With r²SCAN, we obtain for the (100) surface plane of LaPtInGa<sub>2</sub> (#129) (8.8 Å film) a density of electronic states g(E) within roughly 0.2 eV on either side of the Fermi level of 0.567 states/eV per atom.
Calculations on the (001) surface of LaPdIn2 (Cmcm) (14.9 Å film) with HSE06 yield a density of electronic states g(E) within roughly 0.2 eV on either side of the Fermi level of 0.414 states/eV per atom.
With rev-vdW-DF2, we obtain for a (010) slab of Hf<sub>2</sub>Co<sub>2</sub>Zn (about 10 Å thick (on the ordered crystal's own axes)) a density of electronic states g(E) within roughly 0.2 eV on either side of the Fermi level of 0.817 states/eV per atom.
With MS0, we obtain for the (100) surface plane of CaPdAuGa<sub>2</sub> (#129) (8.4 Å film) (remark: doubtful) a density of electronic states g(E) within roughly 0.2 eV on either side of the Fermi level of 0.624 states/eV per atom.
With rev-vdW-DF2, we obtain for the (010) surface plane of WAs<sub>2</sub> (#36) (5.9 Å film) a density of electronic states g(E) within roughly 0.2 eV on either side of the Fermi level of 0.770 states/eV per atom.
With r²SCAN, we obtain for the (110) surface plane of ZnSnBi<sub>2</sub> (#122) (6.9 Å film) a density of electronic states g(E) within roughly 0.2 eV on either side of the Fermi level of 0.154 states/eV per atom.
Calculations on the (110) surface plane of Ta<sub>3</sub>Si (#82) (14.4 Å film) with r2SCAN+SOC yield a density of electronic states g(E) within roughly 0.2 eV on either side of the Fermi level of 0.683 states/eV per atom.
Calculations on the (101) surface plane of RaMnSbF (#129) (8.2 Å film) with HSE03 (remark: not the ground state) yield a density of electronic states g(E) within roughly 0.2 eV on either side of the Fermi level of 0.227 states/eV per atom, a spin polarization ratio near the Fermi energy of -66.49 % and a maximum spin magnetic moment on a single atom of 4.452 μB.
With r²SCAN, we obtain for the (10-10) surface of La3ZnAl3Si2 (P-62m) (12.5 Å film) a density of electronic states g(E) within roughly 0.2 eV on either side of the Fermi level of 0.325 states/eV per atom.
Calculations on the (100) surface plane of MgNd<sub>2</sub>Ni<sub>2</sub> (#127) (3.7 Å film) with PBEsol yield a density of electronic states g(E) within roughly 0.2 eV on either side of the Fermi level of 2.400 states/eV per atom and a spin polarization ratio near the Fermi energy of 72.27 %.
Calculations on the (101) surface of RuCuAl4 (P4/mmm) (10.0 Å film) with r²SCAN (remark: doubtful: the k-mesh, or the interpolation on it, may be too coarse) yield a density of electronic states g(E) within roughly 0.2 eV on either side of the Fermi level of 0.464 states/eV per atom.
Calculations on the (11-20) surface plane of C40 VSi<sub>2</sub> (#181) (9.8 Å film) with rMS-RPBEl yield a density of electronic states g(E) within roughly 0.2 eV on either side of the Fermi level of 0.586 states/eV per atom.
With PBEsol, we obtain for the (110) surface of HfNbMn2 (Fm-3m) (8.7 Å film) a density of electronic states g(E) within roughly 0.2 eV on either side of the Fermi level of 0.992 states/eV per atom, a spin polarization ratio near the Fermi energy of -41.35 % and a maximum spin magnetic moment on a single atom of 1.840 μB.
With vdW-DF3-opt1, we obtain for La3In2Ge (P-3m1) a density of electronic states g(E) within roughly 0.2 eV on either side of the Fermi level of 0.538 states/eV per atom.
Calculations on Ca<sub>3</sub>CuIn<sub>3</sub>Si<sub>2</sub> (#189) with PBEsol yield a density of electronic states g(E) within roughly 0.2 eV on either side of the Fermi level of 0.256 states/eV per atom, an isotropic shear modulus μ (Hill approximation) of 42.45 GPa, an E<sub>VRH</sub> of 103.0 GPa, a c<sub>11</sub> of 110.5 GPa, a c<sub>12</sub> of 39.53 GPa and a c<sub>13</sub> of 31.24 GPa.
With r²SCAN, we obtain for the (10-10) surface plane of Ca<sub>6</sub>NiSb<sub>2</sub> (#189) (7.1 Å film) a density of electronic states g(E) within roughly 0.2 eV on either side of the Fermi level of 0.550 states/eV per atom.